Calculated properties

crystal & space group & system & theory & effective mass of electrons [mₑ] \\
\hline
LuScSi2O7 & C2/c & - & DFT-PBEsol & 2.64 \\
Ga$_2$CS & R3m, No. 160 & - & PBE+D3(BJ)+SOC & 0.32 \\
Cu2ZnTiS4 & I-42m, tetragonal & - & vdW-DF-cx & 1.12 \\
Ca$_4$GeN$_4$ & P2$_1$/c, No. 14 & biaxial ε$_∥$ = -1.5%, (010) plane & DFT-r2SCAN & 0.39 \\